Simulation summary

1. a-InGaZnO4 (cooling rate 270 K/ps), Ga atom (neighbours O at 1.82, 1.84 and 1.88 Å; nearest metal Zn at 3.00 Å; 1.6 Å from the defect) with the most spin in its sphere at an O vacancy (charge +1; the missing O was bonded to 1 Ga and 2 Zn; nearest metals Ga at 1.6 Å, Zn at 2.0 Å, Zn at 2.4 Å, Ga at 2.7 Å and Ga at 2.7 Å): LAK on r²SCAN geometries (remark: a learned potential made the glass; this form is never the stable one in HSE06) integrated s spin density within the atom's PAW sphere 0.104 electrons, p-orbital spin population in the atom's PAW sphere 0.102 electrons, d spin density integrated over the atom's PAW sphere 0.008 electrons
2. a shorted capacitor of tetragonal (P4mm) KNbO3 (001) between TiN(001) electrodes, 17 cation planes thick, ending in KO, rock-salt TiN strained to fit the film, abrupt single-domain model, polarity named as it started: r²SCAN+rVV10 (remark: not checked against measurements; the electrode is strained by up to 6.0%; the film lost most of its polarization as it relaxed; carriers spilled into the film in r2SCAN+rVV10, so barriers and fields reflect a pinned band edge, not the interface; rough, as the potential in the film isn't linear) electric displacement at the centre of the film 8.6 μC cm⁻²
3. bixbyite In2O3 (Ia-3, #206), V_In, at the In site with 6 O neighbors (average distance 2.19 Å), spin moment 1 μB in the 0 charge state and 0 μB in the -1 charge state: HSE06 + one-dimensional multiphonon theory (remark: one charge is never the lowest (negative U); a lower electronic state was found; the host also self-traps holes; from an extrapolated curve; other routes probably dominate; such values missed their lab check badly, and real capture can be far faster) hole trapping cross-section at 300 K, direct multiphonon mechanism, trap charge -1 before capture 1.3e-15 cm², hole trapping cross-section at 150 K, direct multiphonon mechanism, trap charge -1 before capture 7.1e-16 cm², hole trapping cross-section at 450 K, direct multiphonon mechanism, trap charge -1 before capture 2e-15 cm², direct multiphonon rate coefficient for hole capture at T = 300 K into the defect with initial charge q = -1 6.7e-09 cm³/s, E_a(σ_p) near 300 K, q = -1 before capture 0.03 eV
4. bare (100) face of TiN, reaction Ru(EtCp)(dmpd) → Ru(EtCp)* + dmpd* (Ru(EtCp)(dmpd) = (2,4-dimethylpentadienyl)(ethylcyclopentadienyl)ruthenium) at a full inhibitor layer of butanal (bound by butanal → C4H7O* + ½ H2; 5.6 per nm²), less one molecule per cell,, in-plane cell area 1.78 nm², pressure of the gas 10 Pa: transition-state theory on optB88-vdW//r²SCAN+rVV10 (remark: not checked against measurements; from a constrained structure, not a true saddle; with estimated vibrations) log k (base 10, k in s⁻¹) for the surface reaction from the adsorbed state at 250 °C -40.1
5. gas-phase electron-impact dissociative ionization SnF2(OH) + e⁻ → OH⁺ + SnF2 + 2e⁻: PBE0-D3(BJ)//ωB97X-D3(BJ) (remark: not checked against measurements) thermochemical onset at 0 K 14.54 eV
6. fluorine substituting for oxygen in amorphous Ga2O3, for E_F at the conduction band minimum and ½F2 and ½O2 reservoirs, at the oxygen site formerly bound to gallium at 1.82, 1.84 and 1.89 Å: HISS (remark: a learned potential made the glass; not checked against measurements; one site in one model; the ion has left its site, so it's more like an interstitial near a neutral vacancy) ΔE_f (charge -1) 0.52 eV
7. reaction SiClOC(CH3)(CHC(CH3)(O))* → SiOC(CH3)(CHC(CH3)(O))* + Cl* on Ni/Si-terminated NiSi(010) (axes b < a < c): r²SCAN+rVV10//rev-vdW-DF2 (remark: the same calculation in rev-vdW-DF2 missed its lab check) reaction barrier measured from the adsorbed reactant 0.75 eV
8. Ti-substituted wurtzite ZnO (cation-site fraction 2.08%) with compensating cation vacancies (cation-site fraction 2.08%), zero external stress, random alloy modelled by one Zn46TiO48 SQS: DFT (r2SCAN) (remark: not checked against measurements) ε_⊥^S (static, E ⊥ c) 9.00, static dielectric tensor component ε_33 at fixed strain 10.08